Computed values

| Compound | Symmetry | Case | Theory | Relative volume variation [%] |
|---|---|---|---|---|
| SrBiNO2 | I4/mcm | at 2.5 GPa | GGA-PBEsol | -2.205 |